DFT results

| Crystal | Space group | Functional | Volume [Å³/atom] |
|---|---|---|---|
| SbIn3Te6 | P21/m | DFT-r2SCAN | 35.9 |